When Cu5Sn (space group Cmmm) is calculated with DFT-r2SCAN, the density of states within about 0.2 eV of the Fermi level is 0.272 states/eV per atom.